First-principles data

At the RPBE level, atomic sulfur on the bare TiN(100) surface (0.86/nm² coverage) (remark: a bond of the surface opens) shows a shortest S-Ti bond length between adsorbate and surface of 2.15 angstrom. According to r2SCAN+rVV10, atomic S adsorbed on hydroxylated anatase TiO2(001), with 4.7 terminal OH per nm² (coverage 0.78 per nm²) (remark: the real surface's reconstruction is left out) has a shortest S-Ti bond length between adsorbate and surface of 2.32 angstrom and a shortest S-O bond length between adsorbate and surface of 1.70 angstrom.